Computed values

Calculations on Cd2Hg2Se3Te in R3m with r2SCAN yield a lattice constant a of 4.438 Å and a lattice constant c of 43.34 Å.

Calculations on a (110) film of Sr2Cu (about 8 Å thick) with PBEsol yield a lattice constant a of 5.359 Å, a lattice constant b of 13.84 Å, a mean distance to the nearest neighbour of 3.155 Å and a height between the outermost atoms of 5.407 Å.